Calculated properties

According to SevenNet-l3i5 (machine-learned potential), Ag₂Co₂MnMg [P2₁/m, no. 11] has a lowest optical phonon at the zone centre (negative if imaginary) of 59.72 cm⁻¹.
According to r2SCAN, CaRb₂H₄ [I4/mmm, no. 139] (-3% (110) biaxial strain, out-of-plane dimension fixed) has a lowest optical phonon at the zone centre (negative if imaginary) of 60.44 cm⁻¹.
According to SevenNet-l3i5 (machine-learned potential), In₂PSb [P3m1, no. 156] (+1.5% axial strain in the [0001] direction) has a lowest optical phonon at the zone centre (negative if imaginary) of 48.16 cm⁻¹.
According to GFN1-xTB (tight binding), an isolated sheet of TiS₂ has a lowest optical phonon at the zone centre (negative if imaginary) of 196.6 cm⁻¹.
According to optB88-vdW, PdTe₂ [P3̄m1, no. 164] has a lowest optical phonon at the zone centre (negative if imaginary) of 47.42 cm⁻¹.
According to PBEsol, hcp Al [P6₃/mmc, no. 194] has a lowest optical phonon at the zone centre (negative if imaginary) of 146.3 cm⁻¹.
At the PBE level, WNb [Cmmm, no. 65] (-0.75% axial strain in the [010] direction) shows a lowest optical phonon at the zone centre (negative if imaginary) of 160.4 cm⁻¹.
According to PET-OMAD-S (machine-learned potential), an isolated sheet of ZrSSe has a lowest optical phonon at the zone centre (negative if imaginary) of 114.9 cm⁻¹.
According to PET-OMAD-S (machine-learned potential), cubic WO₃ (ε_biax = -1% in the (110) plane) has a lowest optical phonon at the zone centre (negative if imaginary) of -200.1 cm⁻¹.
At the PBEsol level, an isolated sheet of Al₂ZnSe₄ shows a lowest optical phonon at the zone centre (negative if imaginary) of 31.06 cm⁻¹.
According to PBE, SnGeO4 [Cmmm] (+2.25% shear strain between [010] and [001]) has a lowest optical phonon at the zone centre (negative if imaginary) of 120.4 cm⁻¹.
At the PBE level, AlGaAsSb [R3m, no. 160] (at 1 GPa) shows a lowest optical phonon at the zone centre (negative if imaginary) of 54.42 cm⁻¹.
According to PBEsol, Ru2Cu [Fm-3m] (on the lattice of Al2Cu) has a lowest optical phonon at the zone centre (negative if imaginary) of 13.45 cm⁻¹.
According to SevenNet-l3i5 (machine-learned potential), Ta₂ScYO₈ [P2, no. 3] has a lowest optical phonon at the zone centre (negative if imaginary) of 99.55 cm⁻¹.
According to LDA, GaInN₂ [P3m1, no. 156] (ε_biax = +0.75% in the (0001) plane) has a lowest optical phonon at the zone centre (negative if imaginary) of 109.1 cm⁻¹.
According to MACE-MPA-0 (machine-learned potential), FeHfNO [R3m, no. 160] has a lowest optical phonon at the zone centre (negative if imaginary) of 82.17 cm⁻¹.